Computed values

| Compound | Symmetry | Functional | Mean atomic volume [Å^3/atom] |
|---|---|---|---|
| tetragonal Sn2InY2 | P4/mbm, No. 127 | r2SCAN+D3(BJ)-ATM | 26.6 |
| hexagonal PdNbSi | P-62m, No. 189 | r2SCAN+rVV10 | 15.0 |
| tetragonal Ga2PSb | I-42d, No. 122 | r2SCAN+D3(BJ) | 23.8 |
| orthorhombic Zn6S5Se | C222, No. 21 | GGA-PBEsol | 19.7 |